First-principles data

r2SCAN molecular dynamics gives the recoil ejection of CuF from the surface of pristine Cu(111) after an uptake of 9.1 F atoms nm⁻² (kick along the outward normal to the group CuF as a whole with ligands that it shared with its neighbours, which has 9 Cu-Cu, 1 Cu-F and 2 F-Cu bonds to the surface and whose Cu lies 1.33 Å below the highest atom, 0.66 nm² cell at 0 K, one trajectory after a recoil of 6.213 eV) (remark: may be off, as the trajectory didn't conserve energy well) a sum of the sphere-projected local magnetic moments on the CuF at 14.7 fs of 0.00 μB, a sum of the sphere-projected local magnetic moments on the CuF at 29.21 fs of 0.00 μB, a sum of the sphere-projected local magnetic moments on the CuF at 46.89 fs of 0.00 μB, a sum of the sphere-projected local magnetic moments on the CuF at 64.09 fs of 0.00 μB, a sum of the sphere-projected local magnetic moments on the CuF at 85.97 fs of 0.00 μB and a sum of the sphere-projected local magnetic moments on the CuF at 112.09 fs of 0.00 μB.

r2SCAN+rVV10 predicts that Fm3̄m Al0.83Sc0.17N with oxygen on 6.25% of its anion sites and charge-compensating vacancies on 2.08% of its cation sites (stress-free, one quasi-random Al39Sc8N45O3 cell) has an effective coordination of O atoms of 4.5 and an average bond length of O of 2.028 Å.

a collision-limit estimate on ωB97M-V//PBE0-D3(BJ) with Lindemann falloff predicts that the gas-phase reaction CH3CH2CCH → CH2CCH + CH3 (remark: not checked against measurements) has a lg(k_upper / s⁻¹) at 300 °C, 100 Pa of N2 of -11.5.

r2SCAN predicts that the silicon vacancy defect on the (130) surface (Si termination) of C49-structured ZrSi2 (ideal cut, lowest-energy termination) (remark: not checked against measurements; a lower path may exist; this ideal face wouldn't be stable in equilibrium) has a Vineyard prefactor for hopping across [001] of 63 THz and a magnitude of the imaginary frequency at the saddle point, across [001] of 4.0 THz.